{"formula": "second transition state in the aqueous cleavage of the Hf-O bond of Hf(OH)3-OY(OH)2(H2O) (a cluster model of doped or mixed HfO2) by HF2⁻", "case": "3 further explicit waters, etchant at 1 mol/L, a path on which the metal first binds the new group; at this point: H transfer", "xc": "B3LYP-D4/C-PCM", "Hf-O distance (bond to the leaving group) [Å]": 2.241, "magnitude of the imaginary frequency [cm-1]": 942}